Calculated properties

With RPBE ΔSCF on r²SCAN+rVV10 geometries, we obtain for a C atom (bonded to 3 H and C; one of 3 alike) of intact adsorbed NEt3 on clean (110) surface of molybdenum (at a coverage of 0.89/nm²) (remark: not checked against measurements; the hole is probably overscreened in this small cell; a charge-transfer final state, so the main line may lie higher) a core-level C 1s binding-energy shift (relative to C bonded to 3 H and C in gaseous NEt3, after adding the adsorbate-free surface's work function) of -0.15 eV.

Calculations on a C atom (bonded to 3 H and C; one of 2 alike) of intact adsorbed SiH3(NEt2) on amorphous Al₂O₃ surface at a coverage of 7.2 OH per nm² (at a coverage of 0.90/nm²) with HSE06 ΔSCF on r²SCAN+rVV10 geometries (remark: not checked against measurements; one small patch, and a learned potential made the glass; the surface is metastable, as it has a lower form) yield a core-level C 1s binding-energy shift (relative to C bonded to 3 H and C in gaseous SiH3(NEt2)) of -0.27 eV.

Calculations on a C atom (in C8H25MoN4; bonded to 3 H and N; one of 8 alike) of reacted Mo(NMe2)4 (turned into C8H25MoN4 (with H from the slab, on Ru)) on Ru(0001) with 1 ML of H in fcc sites (at a coverage of 0.99/nm²) with r²SCAN ΔSCF on r²SCAN+rVV10 geometries (remark: not checked against measurements; other products may be lower) yield a core-level C 1s binding-energy shift (relative to C bonded to 3 H and N in gaseous Mo(NMe2)4, after adding the adsorbate-free surface's work function) of 0.02 eV, an initial-state part of the C 1s shift (relative to C bonded to 3 H and N in gaseous Mo(NMe2)4, after adding the adsorbate-free surface's work function) of 1.85 eV and a final-state (screening) part of the C 1s shift (relative to C bonded to 3 H and N in gaseous Mo(NMe2)4, after adding the adsorbate-free surface's work function) of -1.83 eV.

With r²SCAN ΔSCF on r²SCAN+rVV10 geometries, we obtain for a C atom (in C4H11O3Si; bonded to 3 H and C; one of 2 alike) of the adsorbed product of the step O-Si(OEt)3* + H2O → O-Si(OH)(OEt)2* + EtOH (earlier: Si(OEt)4 binds at O-H and loses OEt as EtOH) on SiO₂(101) (α-cristobalite, single SiOH: 4.9 nm⁻²) (at a coverage of 0.61/nm²) (remark: not checked against measurements; the product may have lower forms) a core-level C 1s binding-energy shift (relative to C bonded to 3 H and C in gaseous Si(OEt)4) of -0.21 eV, an initial-state part of the C 1s shift (relative to C bonded to 3 H and C in gaseous Si(OEt)4) of 0.44 eV and a final-state (screening) part of the C 1s shift (relative to C bonded to 3 H and C in gaseous Si(OEt)4) of -0.65 eV.

With HSE06 ΔSCF on r²SCAN+rVV10 geometries, we obtain for a C atom (in C7H9Ru; bonded to H, 2 C and Ru; one of 4 alike) of the adsorbed product of the step O-H* + Ru(EtCp)2 → O-Ru(EtCp)* + EtCpH on (-111)-oriented monoclinic HfO₂ after surface hydroxylation (2.3 × 10¹⁴ terminal and 2.3 × 10¹⁴ bridging OH groups/cm²) (at a coverage of 0.76/nm²) (remark: not checked against measurements; the product may have lower forms) a core-level C 1s binding-energy shift (relative to C bonded to H, 2 C and Ru in gaseous Ru(EtCp)2, 1.43, 1.43 and 2.18 Å from its heavy neighbours) of 0.05 eV.

With HSE06 ΔSCF on r²SCAN+rVV10 geometries, we obtain for a C atom (in C7H5CoO2; bonded to H, 2 C and Co; one of 5 alike) of reacted CoCp(CO)2 (inserted into a surface Si-Si bond) on F/Si(100)-(2×1) (1 ML, one F per dimer atom) (at a coverage of 0.85/nm²) (remark: not checked against measurements; other products may be lower) a core-level C 1s binding-energy shift (relative to C bonded to H, 2 C and Co in gaseous CoCp(CO)2) of -0.26 eV.

Calculations on a C atom (bonded to 2 H, and to N of the surface) of intact adsorbed CH2 on β-Si₃N₄(0001) termination carrying 6.0 NH₂ + 6.0 NH per nm² (at a coverage of 0.67/nm²) with r²SCAN ΔSCF on r²SCAN+rVV10 geometries (remark: not checked against measurements; at best metastable, as a reacted form is lower) yield a ΔBE(C 1s) vs. gas-phase CH₄ (reference C bonded to 4 H) of -3.79 eV, a ΔBE_initial(C 1s) vs. C bonded to 4 H in CH₄(g) of -1.47 eV and a final-state contribution to the C 1s core-level shift relative to C bonded to 4 H in gas-phase CH₄ of -2.32 eV.

With r²SCAN ΔSCF on r²SCAN+rVV10 geometries, we obtain for a C atom (in C10H10Co2O4; bonded to O and 2 Co, and to Ir of the surface) of reacted dicobalt hexacarbonyl tert-butylacetylene (split into C10H10Co2O4 (on Ir), CO (on Ir and O) and CO2 (with O from the slab, with no bond to the surface)) on 0.25 ML O(fcc)/Ir(111)-(2×2) (at a coverage of 0.98/nm²) (remark: not checked against measurements; other products may be lower) a core-level C 1s binding-energy shift (relative to C bonded to O and Co in gaseous CCTBA, after adding the adsorbate-free surface's work function) of -2.04 eV, an initial-state part of the C 1s shift (relative to C bonded to O and Co in gaseous CCTBA, after adding the adsorbate-free surface's work function) of 0.78 eV and a final-state (screening) part of the C 1s shift (relative to C bonded to O and Co in gaseous CCTBA, after adding the adsorbate-free surface's work function) of -2.82 eV.